Calculated properties

Task: estimate the HSE06@PBE result for Bi3AsSeTe5 (space group Cm).
Answer: computed band gap 0.90 eV

Q: What does LDA give for hexagonal AlTaN$_{2}$ (space group No. 174)?
A: The computed band gap is 0.00 eV.